Computed values

gaseous Ni(acac)2, name: bis(acetylacetonato)nickel
functional: binary-encounter-Bethe (BEB) theory on G0W0 levels//ωB97X-D3(BJ)
remark: not checked against measurements; a ground state's spin is unsure; spin-contaminated
k<sub>iz</sub> (Maxwellian, T<sub>e</sub> = 2 eV): 9.7e-16 m³/s
k<sub>iz</sub> (Maxwellian, T<sub>e</sub> = 3 eV): 7.1e-15 m³/s
k<sub>iz</sub> (Maxwellian, T<sub>e</sub> = 5 eV): 4.4e-14 m³/s
k<sub>iz</sub> (Maxwellian, T<sub>e</sub> = 10 eV): 2.3e-13 m³/s

In-Zn-O in the amorphous phase (In:Zn at. ratio 5:1), O atom (bonded to 2 In and 2 Zn; to 3 In and 1 Zn without the defect; 3.54 Å from the defect) at interstitial H (charge -1; as a hydroxyl; nearest metals In at 2.5 Å, In at 2.6 Å, In at 2.6 Å, In at 2.8 Å and In at 2.9 Å)
functional: LAK on r2SCAN geometries
remark: such values missed their lab check; a learned potential made the glass; it may ionize in a larger cell; metals trap two of the electrons, and in HSE06 such forms are almost never as stable as charge +1; the sign means little, as η is near 1
NQCC C_Q for ¹⁷O: -2.96 MHz